Relaxed structures from a DFT study of an O vacancy near the interface of HfO2 on Ge(001)

They can include metastable forms and reference structures, such as a clean host or a free molecule. Learned potentials proposed many of the starting structures, and made any amorphous part.

A periodic cell (Ge176H8Hf74O171, charge -2), relaxed in HSE06:
429
Lattice="11.3521 11.3521 0 -11.3521 11.3521 0 -0.0988 -0.4446 27.7928" pbc="T T T"
Ge -8.861 11.521 0.064
Ge -0.426 3.489 0.422
Ge -5.512 7.947 0.512
Ge 5.857 7.983 0.528
Ge -0.271 8.744 0.5
Ge 0.35 13.789 0.496
Ge -0.308 20.269 0.466
Ge -3.199 5.504 0.563
Ge 2.663 11.411 0.614
Ge -3.232 16.88 0.561
Ge 3.233 4.972 0.676
Ge -2.578 11.252 0.718
Ge 8.772 11.514 0.718
Ge -6.307 14.554 0.71
Ge 5.123 14.617 0.723
Ge 3.31 16.372 0.679
Ge -1.558 18.435 1.65
Ge -1.516 6.983 1.732
Ge -4.303 9.778 1.747
Ge 7.111 9.86 1.7
Ge -9.966 10.088 1.844
Ge -7.342 12.612 1.796
Ge 4.191 6.877 1.938
Ge 1.449 15.452 1.942
Ge -1.138 1.608 2.024
Ge 1.42 4.005 1.989
Ge 1.31 9.9 1.986
Ge 4.199 12.731 1.954
Ge 4.184 18.278 1.973
Ge -1.271 12.731 2.083
Ge -4.46 15.444 2.052
Ge 6.957 15.451 2.109
Ge -5.76 11.274 3.14
Ge -0.088 16.992 3.132
Ge 0.001 5.604 3.217
Ge 8.468 8.447 3.248
Ge 5.674 11.233 3.219
Ge 2.709 19.83 3.203
Ge -2.875 8.406 3.258
Ge 2.79 8.408 3.281
Ge 11.339 11.294 3.431
Ge -8.54 13.998 3.434
Ge -2.873 14.108 3.353
Ge 8.515 14.074 3.394
Ge 5.623 5.606 3.478
Ge 0.014 11.258 3.532
Ge 2.771 14.043 3.453
Ge 5.631 16.976 3.472
Ge -7.141 9.853 4.636
Ge 1.351 18.357 4.626
Ge -1.45 4.252 4.728
Ge 1.358 7.006 4.704
Ge 9.883 9.837 4.724
Ge 4.238 9.85 4.684
Ge -4.303 12.604 4.664
Ge 7.07 12.629 4.721
Ge -1.446 15.595 4.69
Ge -4.275 7.063 4.792
Ge 7.077 7.069 4.762
Ge -1.49 9.8 4.771
Ge -7.145 15.47 4.8
Ge 4.206 15.502 4.805
Ge -9.96 12.669 4.873
Ge 1.416 12.678 4.919
Ge 2.781 5.584 6.136
Ge -5.735 8.482 6.142
Ge -2.898 11.257 6.145
Ge -5.665 14.061 6.138
Ge 2.755 16.959 6.111
Ge -0.038 19.75 6.106
Ge -0.045 2.802 6.179
Ge -2.848 5.638 6.188
Ge -0.026 8.405 6.159
Ge 5.642 8.463 6.168
Ge -8.499 11.236 6.184
Ge 2.876 11.235 6.222
Ge 8.475 11.245 6.155
Ge 5.666 14.067 6.15
Ge -0.053 14.166 6.182
Ge -2.849 16.99 6.161
Ge -7.162 7.016 7.521
Ge 4.199 7.01 7.541
Ge -4.262 15.513 7.54
Ge 1.394 21.15 7.536
Ge -1.47 1.345 7.559
Ge -4.279 4.168 7.55
Ge 1.393 4.204 7.597
Ge -1.425 7.026 7.623
Ge 1.396 9.817 7.572
Ge -4.292 9.865 7.584
Ge 7.08 9.863 7.596
Ge -7.073 12.672 7.59
Ge -1.477 12.697 7.554
Ge 4.287 12.684 7.623
Ge 1.393 15.571 7.592
Ge -1.418 18.376 7.598
Ge -0.027 -0.109 8.93
Ge -5.73 5.594 8.932
Ge 5.636 5.582 8.934
Ge -0.03 11.263 8.948
Ge -2.853 2.785 8.992
Ge 2.844 2.77 8.974
Ge -0.008 5.604 9.035
Ge -8.568 8.391 8.981
Ge 2.794 8.401 8.999
Ge -2.836 8.484 9.008
Ge 8.528 8.47 9.011
Ge -5.67 11.269 9.027
Ge 5.703 11.268 9.041
Ge -2.843 14.14 8.994
Ge 2.836 14.136 8.98
Ge -0.014 16.964 9.033
Ge 1.394 1.313 10.306
Ge -4.287 7.018 10.313
Ge 7.07 7.01 10.316
Ge -7.129 9.807 10.349
Ge 1.393 12.689 10.321
Ge -1.402 4.161 10.428
Ge 4.236 4.206 10.427
Ge 4.233 9.825 10.367
Ge -4.236 12.711 10.409
Ge 7.13 12.712 10.433
Ge -1.389 15.511 10.436
Ge 4.232 15.568 10.431
Ge 1.373 7.034 10.476
Ge -1.399 9.886 10.472
Ge 9.966 9.879 10.474
Ge 1.372 18.389 10.478
Ge -2.833 5.676 11.736
Ge -5.711 8.388 11.744
Ge 5.641 8.381 11.748
Ge -8.565 11.237 11.702
Ge 2.803 11.278 11.714
Ge -2.835 17.012 11.736
Ge 0.032 2.676 11.8
Ge 0.044 14.039 11.83
Ge -5.678 14.103 11.803
Ge 5.678 14.121 11.808
Ge 2.756 5.581 11.876
Ge -2.765 11.382 11.873
Ge 8.612 11.377 11.891
Ge 2.755 16.938 11.882
Ge 0.012 8.476 11.964
Ge 0.016 19.828 11.98
Ge -4.098 4.113 13.124
Ge -4.3 9.925 13.054
Ge 7.064 9.916 13.05
Ge -7.207 12.678 13.087
Ge 4.16 12.717 13.129
Ge -4.104 15.449 13.122
Ge -7.139 7 13.228
Ge 4.202 6.998 13.236
Ge 1.333 4.131 13.269
Ge -1.453 7.014 13.329
Ge 1.486 9.964 13.31
Ge 1.342 15.507 13.309
Ge -1.449 18.348 13.318
Ge -1.279 1.357 13.442
Ge -9.867 9.96 13.352
Ge -1.316 12.71 13.419
Ge -5.455 5.669 14.337
Ge -5.46 17.013 14.322
Ge -5.833 11.207 14.41
Ge 5.537 11.206 14.406
Ge -0.531 5.093 14.497
Ge -3.156 8.384 14.528
Ge 8.206 8.358 14.506
Ge -0.543 16.445 14.524
Ge 2.682 2.553 14.6
Ge -2.256 3.315 14.563
Ge -8.138 8.765 14.614
Ge 3.209 8.788 14.595
Ge -2.266 14.661 14.572
O -4.553 7.222 14.723
O 6.809 7.208 14.718
Ge 2.647 13.9 14.665
Ge 0.302 11.472 14.895
Ge -10.988 11.509 14.969
O -6.916 10.01 15.236
O 4.433 10.025 15.215
H -5.046 11.933 15.511
H 6.333 11.931 15.502
O 1.497 12.73 15.514
O -9.744 12.741 15.568
O -7.46 14.45 15.679
H -0.086 5.33 15.929
O -5.462 16.603 16.044
H -0.1 16.694 15.955
O -5.483 5.246 16.053
O 3.619 14.159 16.069
O -2.683 3.066 16.249
O 3.103 5.632 16.153
O -8.641 8.381 16.214
O 2.665 8.455 16.194
O -3.336 8.824 16.232
O 8.079 8.792 16.216
O -0.33 10.714 16.316
O -2.694 14.401 16.253
O 3.069 16.883 16.255
O -0.313 22.147 16.402
O -2.836 5.957 16.697
O -2.827 17.287 16.707
Hf -4.661 7.137 16.884
Hf 6.681 7.132 16.883
O 0.216 7.762 16.892
O 0.189 19.156 16.942
O 5.012 8.01 17.249
Hf 4.138 4.361 17.285
Hf 2.006 6.792 17.337
O -6.321 8.01 17.304
O -9.115 10.591 17.432
O 2.238 10.676 17.383
O -6.975 12.021 17.443
O 4.396 11.986 17.438
O -5.482 14.378 17.449
Hf 1.982 18.146 17.383
Hf -3.769 4.213 17.525
Hf -7.144 9.806 17.528
Hf 4.179 9.809 17.527
O 8.26 11.887 17.515
O 5.874 14.383 17.473
Hf -3.778 15.554 17.525
Hf 4.097 15.704 17.47
O -3.1 11.872 17.557
Hf 2.501 12.647 17.721
O 2.388 3.212 17.842
O -5.153 10.369 17.843
O 6.221 10.35 17.761
O 0.387 5.592 17.922
Hf 0.557 9.559 17.851
Hf -8.881 12.527 17.915
O 0.367 16.95 17.938
Hf -5.046 12.492 18.039
Hf 6.309 12.469 17.993
Hf 0.497 20.923 17.96
Hf -1.37 6.797 18.093
Hf 8.259 9.885 18.081
O 2.283 14.662 18.06
Hf -1.4 18.128 18.127
Hf -3.093 9.884 18.155
O -1.369 8.84 18.332
O -5.309 5.604 18.404
O -5.337 16.957 18.391
O 7.716 7.731 18.546
O -1.396 20.151 18.47
Hf -1.587 1.545 18.632
O -3.625 7.756 18.563
O 0.466 12.571 18.585
O 0.5 1.232 18.659
O 3.009 5.537 18.709
Hf -1.613 12.88 18.685
O 2.106 8.261 18.761
O 3.043 17.012 18.797
O -0.847 3.506 18.902
O -0.919 14.852 18.938
O 1.975 19.591 18.864
O -2.819 5.255 19.021
O -3.377 14.036 18.993
O 8.033 14.053 18.987
O -2.868 16.591 19.039
Hf 1.053 4.098 19.104
Hf 0.929 15.495 19.235
O 9.775 11.029 19.332
O -1.609 11.016 19.421
O -7.299 9.839 19.581
O 4.102 9.874 19.568
O 0.926 10.191 19.793
O 2.863 12.442 19.772
O 4.307 15.016 19.842
O -10.453 10.241 19.894
O -5.591 12.213 19.926
O 5.793 12.221 19.885
O -8.483 12.39 19.895
O -7.037 14.975 19.902
Hf -4.413 6.48 19.957
O -0.981 6.734 20.035
O 7.59 10.054 20.002
Hf -4.427 17.813 19.962
O -3.786 10.089 20.09
O -0.993 17.958 20.072
Hf -2.203 3.935 20.488
Hf -2.257 15.29 20.531
O -5.37 8.124 20.607
O 5.99 8.112 20.587
Hf 0.936 12.106 20.612
Hf 3.494 5.362 20.707
Hf -8.926 9.061 20.733
Hf 2.474 9.061 20.67
Hf 0.881 0.809 20.751
O -1.332 1.83 20.758
O 1.228 2.83 20.759
O 1.407 5.332 20.752
Hf -5.685 10.204 20.765
Hf 5.73 10.204 20.767
O -1.408 13.181 20.788
O 1.177 14.141 20.827
Hf 3.475 16.722 20.772
Hf 4.435 13.363 20.891
O 1.376 16.701 20.861
Hf -6.901 13.368 20.977
Hf 9.228 10.265 21.14
Hf -2.159 10.336 21.25
O -3.42 5.409 21.346
O 3.377 7.287 21.257
O 3.357 18.639 21.332
O -5.926 5.742 21.45
O -3.42 16.791 21.388
O 5.428 5.727 21.463
O -0.807 4.552 21.782
O -0.817 15.802 21.836
Hf -0.47 6.735 21.92
O 0.859 8.339 22.021
O -1.985 8.486 21.989
O 1.98 10.823 21.987
Hf -0.444 18.023 21.952
O -1.962 19.813 21.971
O -7.256 9.497 22.113
O 4.122 9.492 22.064
O -9.422 10.834 22.091
O 0.836 19.688 22.105
O -3.202 3.061 22.156
O -0.503 11.174 22.177
O 10.791 11.164 22.198
O -3.271 14.426 22.159
O 8.185 11.503 22.293
O 5.378 11.644 22.302
O 3.096 4.369 22.442
Hf -6.24 7.673 22.423
Hf 5.105 7.688 22.401
O -5.986 11.629 22.365
Hf 1.054 3.996 22.459
O -3.141 11.545 22.5
O -8.169 13.078 22.522
O 3.223 13.065 22.48
O 5.374 14.456 22.466
O 3.095 15.677 22.485
O -5.979 14.439 22.585
Hf 1.065 15.275 22.55
Hf -4.599 4.507 22.717
O 6.709 9.271 22.734
Hf -1.796 1.746 22.811
O -4.642 9.21 22.818
Hf -4.598 15.887 22.781
Hf -1.792 13.177 22.852
O 0.229 2.154 23.196
Hf 3.589 11.199 23.335
O 0.825 5.842 23.413
O -4.62 6.646 23.419
O 6.727 6.726 23.404
Hf 0.604 9.844 23.354
Hf -7.81 11.219 23.385
O 0.234 13.481 23.364
Hf 0.536 21.206 23.431
O -1.812 6.416 23.483
O 0.809 17.119 23.465
O -1.793 17.79 23.507
Hf -3.027 8.108 23.78
Hf 8.313 8.134 23.755
Hf 6.73 11.146 23.882
Hf -4.674 11.072 23.956
Hf 3.874 14.48 23.959
Hf -7.529 14.58 23.96
O 4.558 7.476 24.346
O 2.402 9.773 24.264
O -6.784 7.43 24.356
O -1.023 9.036 24.396
O -9.043 9.877 24.422
O -1.101 20.456 24.449
O 1.815 3.706 24.528
O -1.921 14.687 24.481
O -1.841 3.218 24.551
O 8.804 12.189 24.551
O 1.874 14.995 24.611
O -4.021 4.431 24.669
O -6.447 10.403 24.72
O 4.949 10.409 24.667
O -1.993 12.231 24.694
O -4.069 15.976 24.725
O 4.781 4.752 24.806
O 6.368 13.007 24.8
O 4.836 16.027 24.807
O 3.015 12.68 24.892
O -8.322 12.753 24.934
O 0.058 0.011 24.96
O -3.375 9.825 24.994
O 7.866 9.798 24.986
O -4.557 12.864 24.952
Hf 1.058 1.808 25.101
Hf -2.048 5.269 25.111
O 0.314 11.176 25.05
Hf 1.053 13.076 25.19
Hf -2.083 16.678 25.151
Hf -5.347 6.229 25.336
Hf 6.012 6.289 25.337
Hf 1.464 5.718 25.387
Hf 1.442 17.021 25.423
O -3.285 6.894 25.531
O -3.285 18.334 25.539
Hf -7.751 8.785 25.621
Hf 3.626 8.838 25.598
Hf -1.564 10.531 25.634
Hf 9.601 10.638 25.621
Hf 7.963 13.788 25.622
O 2.127 18.817 25.735
O 2.148 7.507 25.763
Hf -2.99 13.622 25.823
O -0.355 5.589 26.072
O -0.365 16.965 26.114
O -6.141 7.735 26.65
O -0.285 13.709 26.65
O 5.188 7.813 26.683
O 0.245 2.29 26.78
O -2.916 4.127 26.892
O 2.542 4.896 26.886
O 2.588 16.222 26.896
H 0.115 19.371 26.9
H 0.319 7.915 26.991
O 8.418 12.019 26.997
O -2.791 15.437 26.983
O -2.781 11.841 27.059
H -5.878 13.829 27.078
H 5.499 13.786 27.096
O 3.318 9.959 27.233
O -7.89 9.727 27.349
O -1.461 9.684 27.622
O 9.81 9.859 27.595
O 1.511 12.213 27.599
O -4.708 17.406 27.638
O -4.705 6.021 27.673
